Sr<sub>4</sub>Ca<sub>3</sub> (Immm)
functional: r2SCAN
C11: 22.0 GPa
C12: 10.8 GPa
C13: 11.8 GPa
C22: 15.6 GPa
C23: 15.7 GPa
C33: 17.1 GPa

La<sub>3</sub>AlGe<sub>2</sub> (Pnma)
functional: r2SCAN
Néel transition temperature: 99 K
magnetic transition temperature (MFA): 229 K
Curie–Weiss θ: 205 K
magnon bandwidth W: 357 meV